According to PBE, Ti2HfCN2 (Imm2) has a density of states N(E) averaged over approximately E_F ± 0.2 eV of 0.362 states/eV per atom.

According to PBEsol, Sc2InAlN4 (R3m) (+1.5% biaxial strain in the (0001) plane, other dimensions held) has an average nearest-neighbour interatomic distance of 2.208 Å, a smallest first-neighbour distance of scandium of 2.228 Å and a maximum first-shell bond length around scandium of 2.255 Å.